First-principles data

RaGeO3 (P212121)
functional: r²SCAN
mean atomic volume: 18.1 Å³ per atom

hexagonal copper scandium indium oxide Cu3Sc2InO6 (P6_3/mcm)
functional: r2SCAN+U
mean atomic volume: 13.1 Å³ per atom